Calculated properties

At the r2SCAN+rVV10+SOC level, an indium atom occupying an aluminum lattice site in PdAl2 (Fm-3m) (1/32 substitution) (remark: doubtful) shows a density of states within about 0.4 eV of the Fermi level of 0.329 states/eV per atom.

At the optPBE-vdW level, TiV2SnO (Cmcm) shows a density of states within about 0.4 eV of the Fermi level of 0.706 states/eV per atom.

According to TM, Sc substituting for Sn (10-fold site) in Pt2Sn3 (P63/mmc) (4.17% Sc) has a density of states within about 0.4 eV of the Fermi level of 0.327 states/eV per atom.

At the HSE06 hybrid DFT level, a neutral nitrogen vacancy in Nb2CN (Cmc21) (simulation box of 32 atoms) shows a density of states within about 0.4 eV of the Fermi level of 0.413 states/eV per atom.

At the HSE06 hybrid DFT level, neutral interstitial hydrogen in HfTiSi4 (Pmma) (simulation box of 48 atoms) shows a density of states within about 0.4 eV of the Fermi level of 0.237 states/eV per atom.

According to HSEsol, W4MoGe5Si5 (Cm) has a density of states within about 0.4 eV of the Fermi level of 0.098 states/eV per atom.

According to OFR2, Ti6PdAu (Pm-3) has a density of states within about 0.4 eV of the Fermi level of 1.210 states/eV per atom.

According to DFT-LDA, Al4Zr2C5 (R-3m) has a density of states within about 0.4 eV of the Fermi level of 0.166 states/eV per atom.